DFT results

With optB86b-vdW, we obtain for half-Heusler MnPtSb a net magnetic moment μ of 1.34 μ_B/atom. In experiments on MnPtSb (F-43m), the saturation moment per atom is 1.38 μB (C1b, 0 K, slowly cooled from 850 C, ordered).
Calculations on WVO4 (Cmmm) with vdW-DF2 yield a net magnetic moment μ of 0.38 μ_B/atom.
With AM05, we obtain for K2SrNiN6O12 (Fm-3) (pressurized to 4.5 GPa) a net magnetic moment μ of 0.09 μ_B/atom.
With revPBE, we obtain for VAlO3 (R32) (ε_[11-20] = +1%, uniaxial) a net magnetic moment μ of 0.40 μ_B/atom.
With LDA+U, we obtain for LaLu2TiO6 (P3m1) a net magnetic moment μ of 0.10 μ_B/atom.
Calculations on YNi3B4O12 (R32) with PBE+U yield a net magnetic moment μ of 0.15 μ_B/atom.
With HSE, we obtain for YCrO3 (Pnma) (remark: not the ground state) a net magnetic moment μ of 0.60 μ_B/atom.
Calculations on a freestanding sheet of VNbS4 (uniaxial Δa/a0 = +2%, with a the shortest lattice vector) with WC yield a net magnetic moment μ of 0.25 μ_B/atom.
Calculations on TiW3Co8 (P-4m2) (same cell size and shape as TiNb3Co8) with r²SCAN (remark: doubtful) yield a net magnetic moment μ of 1.15 μ_B/atom.
With r²SCAN, we obtain for Mg3CoCr8O16 (Cm) a net magnetic moment μ of 0.11 μ_B/atom.
Calculations on CoO (P42/mmc) with HSE yield a net magnetic moment μ of 0.21 μ_B/atom.
Calculations on Fe3CoB4 (Pm) (ε_[001] = +2%, uniaxial) with BLYP yield a net magnetic moment μ of 0.46 μ_B/atom.
Calculations on WCoPtNi (Pmmm) (same cell size and shape as FeCoPtNi) with GGA-PBEsol yield a net magnetic moment μ of 0.00 μ_B/atom.
With DFT-LDA, we obtain for NiHI (P63/mmc) (same cell size and shape as VHI) a net magnetic moment μ of 0.00 μ_B/atom.
With r²SCAN, we obtain for Ni6ZnO8 (P-1) a net magnetic moment μ of 0.13 μ_B/atom.
With PW91, we obtain for MoSeO4 (P2/m) (pressurized to 7.5 GPa) a net magnetic moment μ of 0.00 μ_B/atom.